- Zn2Al7 (space group P-31m), (10-10) surface, 4.2 Å film: HSE06 hybrid DFT calculated E_g 0.00 eV
- NbWPd₂Si₂ (space group P2₁/m, No. 11), (0 1 0) face, 7.4 Å film: r2SCAN meta-GGA average nearest-neighbor distance 2.435 Å, slab thickness between the outermost nuclei 5.821 Å, shortest interatomic contact 2.359 Å